Computed values

CaAl4O7 (space group C2/c) was studied in the study of doping limits (r2SCAN, against HSE06's band edges), where its CBM energy minus n-type Fermi-level pinning energy equals -0.37 eV and its p-type doping limit relative to the valence band maximum equals 1.04 eV.
CdIn4As4Se (space group R3m) was studied in the study of doping limits (r2SCAN, against HSE06's band edges), where its CBM energy minus n-type Fermi-level pinning energy equals -0.70 eV and its p-type doping limit relative to the valence band maximum equals 0.14 eV.
marcasite-type ruthenium diphosphide was studied in the study of doping limits (r2SCAN, against HSE06's band edges), where its CBM energy minus n-type Fermi-level pinning energy equals -0.94 eV and its p-type doping limit relative to the valence band maximum equals -0.47 eV.
Within the study of doping limits (r2SCAN, against HSE06's band edges), ordered Cd0.5Zn0.5S (space group P-4m2) is found to have a CBM energy minus n-type Fermi-level pinning energy of -0.41 eV and a p-type doping limit relative to the valence band maximum of -0.08 eV.
Within the study of doping limits (r2SCAN+rVV10, against HSE06's band edges), Cs2LiSbCl6 (space group Fm-3m) is found to have a CBM energy minus n-type Fermi-level pinning energy of 2.17 eV.
Within the study of doping limits (r2SCAN+rVV10, against HSE06's band edges), C4H6O2N4 (space group Cmcm) is found to have a CBM energy minus n-type Fermi-level pinning energy of 2.51 eV.
Tl2HgSiSe4 (space group I-42m) was studied in the study of doping limits (r2SCAN+rVV10, against HSE06's band edges), where its CBM energy minus n-type Fermi-level pinning energy equals 0.34 eV.
ordered Hg0.4Cd0.4Zn0.2Te (space group I-4m2) was studied in the study of doping limits (r2SCAN+rVV10, against HSE06's band edges), where its CBM energy minus n-type Fermi-level pinning energy equals -0.10 eV and its p-type doping limit relative to the valence band maximum equals -0.35 eV.
Within the study of doping limits (r2SCAN, against HSE06's band edges), the calcium aluminum nitride Ca3Al2N4 (space group C2/c) is found to have a CBM energy minus n-type Fermi-level pinning energy of 0.72 eV and a p-type doping limit relative to the valence band maximum of 0.36 eV.
zinc-blende gallium phosphide (space group F-43m) was studied in the study of doping limits (r2SCAN, against HSE06's band edges), where its CBM energy minus n-type Fermi-level pinning energy equals -0.14 eV and its larger of the n-type and p-type doping limits equals -0.14 eV.
Within the study of doping limits (r2SCAN, against HSE06's band edges), the strontium cadmium antimonide Sr11Cd6Sb12 (space group C2/m) is found to have a CBM energy minus n-type Fermi-level pinning energy of 0.153 eV and a p-type doping limit relative to the valence band maximum of -0.14 eV.
Within the study of doping limits (r2SCAN, against HSE06's band edges), the lithium hafnium nitride Li2HfN2 (space group P-3m1) is found to have a CBM energy minus n-type Fermi-level pinning energy of 0.21 eV, a p-type doping limit relative to the valence band maximum of 0.40 eV and a larger of the n-type and p-type doping limits of 0.40 eV.
rock-salt PbSe (space group Fm-3m) was studied in the study of doping limits (r2SCAN+rVV10, against HSE06's band edges), where its CBM energy minus n-type Fermi-level pinning energy equals -0.30 eV and its p-type doping limit relative to the valence band maximum equals -0.74 eV.
Within the study of doping limits (r2SCAN+rVV10, against HSE06's band edges), the strontium yttrium copper telluride SrYCuTe3 (space group Cmcm) is found to have a CBM energy minus n-type Fermi-level pinning energy of 0.444 eV and a p-type doping limit relative to the valence band maximum of -0.23 eV.
the lithium silver gallium sulfide LiAgGa2S4 (space group I-4) was studied in the study of doping limits (r2SCAN, against HSE06's band edges), where its CBM energy minus n-type Fermi-level pinning energy equals 1.10 eV and its p-type doping limit relative to the valence band maximum equals 0.28 eV.
Ba3P2 (space group I-42d) was studied in the study of doping limits (r2SCAN+rVV10, against HSE06's band edges), where its CBM energy minus n-type Fermi-level pinning energy equals -0.30 eV.
Within the study of doping limits (r2SCAN, against HSE06's band edges), the barium hafnium oxide Ba4Hf3O10 (space group I4/mmm) is found to have a CBM energy minus n-type Fermi-level pinning energy of 0.04 eV and a p-type doping limit relative to the valence band maximum of 0.81 eV.
ordered CdTe0.2S0.8 (space group I-4m2) was studied in the study of doping limits (r2SCAN+rVV10, against HSE06's band edges), where its CBM energy minus n-type Fermi-level pinning energy equals -0.50 eV, its p-type doping limit relative to the valence band maximum equals -0.23 eV and its larger of the n-type and p-type doping limits equals -0.23 eV.
Within the study of doping limits (r2SCAN, against HSE06's band edges), Ba2ZrF8 (space group Pnma) is found to have a CBM energy minus n-type Fermi-level pinning energy of 0.58 eV, a p-type doping limit relative to the valence band maximum of 0.86 eV and a larger of the n-type and p-type doping limits of 0.86 eV.
Within the study of doping limits (r2SCAN+rVV10, against HSE06's band edges), TbOBr (space group P4/nmm) is found to have a CBM energy minus n-type Fermi-level pinning energy of -0.32 eV and a p-type doping limit relative to the valence band maximum of 0.28 eV.
ordered BeGeAs0.5P1.5 (space group C2) was studied in the study of doping limits (r2SCAN, against HSE06's band edges), where its CBM energy minus n-type Fermi-level pinning energy equals 0.08 eV and its p-type doping limit relative to the valence band maximum equals -0.23 eV.
Ca3SbAs (space group Pmmn) was studied in the study of doping limits (r2SCAN+rVV10, against HSE06's band edges), where its CBM energy minus n-type Fermi-level pinning energy equals -0.29 eV.
Within the study of doping limits (r2SCAN+rVV10, against HSE06's band edges), CsYHgSe3 (space group Cmcm) is found to have a CBM energy minus n-type Fermi-level pinning energy of 0.58 eV and a p-type doping limit relative to the valence band maximum of 0.00 eV.
Within the study of doping limits (r2SCAN, against HSE06's band edges), NaCaBN2 (space group I-4m2) is found to have a CBM energy minus n-type Fermi-level pinning energy of 0.03 eV, a p-type doping limit relative to the valence band maximum of 1.69 eV and a larger of the n-type and p-type doping limits of 1.69 eV.